## Sn2Ge3Se3Te2 (R3m, no. 160), uniaxial ε_[010] = +2.4%, ε⊥ = 0
DFT (PBEsol) results
strain energy: 4.101 meV atom⁻¹
uniaxial stress σ (positive in tension): 2.200 GPa